Computed values

Crystal; Symmetry; Method; Result
orthorhombic CoHoSi; Pnma, no. 62; r²SCAN; "5d-projected electron count per Ho site in the occupied bands 2.4; Ho 5d-band center vs. E_F (occupied states) -2.62 eV; 3d-projected electron count per Co site in the occupied bands 7.9; Co 3d-band center vs. E_F (occupied states) -1.90 eV; 3p-projected electron count per Si site in the occupied bands 3.0; Si 3p-band center vs. E_F (occupied states) -3.04 eV"
monoclinic Ba6RhZn2; P21/c, no. 14; r²SCAN; "electric field gradient (EFG) V_zz at zinc nuclei 2.41 ×10²¹ V/m²; asymmetry parameter η of the Zn EFG tensor 0.92; Zn quadrupolar coupling magnitude 7.11 MHz; highest pure quadrupole resonance frequency of zinc 1.91 MHz"